We ran HSE06 hybrid DFT on triclinic CuAgCdSiSe2Te2 (space group P1, No. 1) and found that its heat of formation is -0.39 eV/atom. We ran DFT (PBEsol) on rhombohedral ordered SnS0.2Se0.6Te0.2 (space group R3m, No. 160) (on the lattice of Ge5SSe3Te) (remark: without LO-TO splitting) and found that its highest-frequency Γ mode without LO–TO splitting is 249 cm⁻¹. When cubic ZrRuFeSn (space group F-43m, No. 216) is calculated with MACE-MPA-0 (machine-learned potential), the K_0 is 179 GPa. We ran mBJ on BeZn3S3Se (space group R3m) and found that its effective mass of electrons is 0.34 mₑ.